Simulation summary

At the DFT-LDA level, B4 MgSe(10-10) (7.3-Å-thick slab) (remark: doubtful: it includes the strain energy of another functional's geometry) shows a surface energy γ of 0.55 J m⁻².
At the GGA-PBE level, BaGe3(10-11) in P6_3/mmc, hexagonal (11.5-Å-thick slab) (remark: doubtful: it includes the strain energy of another functional's geometry) shows a surface energy γ of 0.41 J m⁻².
According to EAM (force field), TiAl3-type Pd3Ta(100) (7.9-Å-thick slab) has a surface energy γ of 1.63 J m⁻².
According to r²SCAN, ordered Mg0.5Zn0.5O(11-20) in P3m1, trigonal (8.2-Å-thick slab) has a surface energy γ of 1.35 J m⁻².
At the SevenNet-l3i5 (machine-learned potential) level, the (001) surface of Ga2Al2GeO8 in C2/m (15.2 Å film) shows a surface energy γ of 1.21 J m⁻².
At the r²SCAN level, ordered Cd0.5Zn0.5O(010) in Pmn2_1, orthorhombic (18.3-Å-thick slab) shows a surface energy γ of 2.33 J m⁻².
According to PBE+D3(BJ), orthorhombic MgSiN2(010) (6.5-Å-thick slab) (remark: doubtful: it includes the strain energy of another functional's geometry) has a surface energy γ of 2.40 J m⁻².
At the SevenNet-0 (machine-learned potential) level, SnMnGe(100) in P4/nmm, tetragonal (4.3-Å-thick slab) (remark: not the ground state) shows a surface energy γ of 0.53 J m⁻².
At the GGA-PBEsol level, Ta2S5(010) in Pmmn, orthorhombic (22.5-Å-thick slab) shows a surface energy γ of 0.58 J m⁻².
According to GGA-PBE, the (111) surface of NiAg3 in Pm-3m (4.6 Å film) has a surface energy γ of 0.89 J m⁻².
At the PET-OMat-S (machine-learned potential) level, FeCo(010) in Cmmm, orthorhombic (10.0-Å-thick slab) shows a surface energy γ of 2.30 J m⁻².
At the GGA-PBEsol level, NbTiP2(100) in Imm2, orthorhombic (8.3-Å-thick slab) (remark: doubtful: it includes the strain energy of another functional's geometry) shows a surface energy γ of 2.67 J m⁻².
According to GGA-PBEsol, the (010) surface of NaLiS2 in C2/m (11.4 Å film) has a surface energy γ of 0.45 J m⁻².
At the DFT-LDA level, the (11-20) surface of ScGaN2 in R-3m (4.6 Å film) shows a surface energy γ of 2.75 J m⁻².
At the GGA-PBEsol level, orthorhombic W2C(001) (7.8-Å-thick slab) shows a surface energy γ of 3.77 J m⁻².
According to DFT-LDA, IrNbSi(001) in Pnma, orthorhombic (10.9-Å-thick slab) (remark: doubtful: it includes the strain energy of another functional's geometry) has a surface energy γ of 3.39 J m⁻².